rhombohedral Y₂(SO₄)₃ (R3̄c); r²SCAN; compression modulus 49 GPa
monoclinic Rb₃K₂IO₆ (C2/m); r²SCAN; compression modulus 40 GPa
rhombohedral Sr-Ru-Ga compound SrRuGa₂ (R3̄m); r²SCAN; compression modulus 75 GPa
triclinic Cu₂F₅ (copper fluoride) (P1̄); r²SCAN; compression modulus 50 GPa